First-principles data

formula & space group & case & functional & static frequency of the lowest optical mode at Γ at 300 K by SCPH in a learned potential [cm⁻¹] \\
\hline
SnAu$_2$Na$_2$ & C2/c & temperature: 300 & PET-MAD, anharmonic (SCPH), static frequency at 300 K, on a structure that the potential relaxed and DFT didn't & 39 \\
HfCu$_4$Te$_4$ & I$\bar{4}$2m & temperature: 300 & PET-OMAD, anharmonic (SCPH), static frequency at 300 K, on a structure that the potential relaxed and DFT didn't & 54 \\
Ag3PSe4 & Pmn21 & temperature: 300 & PET-OMAD, anharmonic (SCPH), static frequency at 300 K, on a structure that the potential relaxed and DFT didn't & 19 \\
In$_2$Mg$_4$N & I4$_1$/amd & temperature: 300 & PET-OMAD, anharmonic (SCPH), static frequency at 300 K, on a structure that the potential relaxed and DFT didn't & 62 \\
fresnoite (TiBa$_2$Si$_2$O$_8$) & - & temperature: 300 & PET-OMAD, anharmonic (SCPH), static frequency at 300 K, on a structure that the potential relaxed and DFT didn't & 35 \\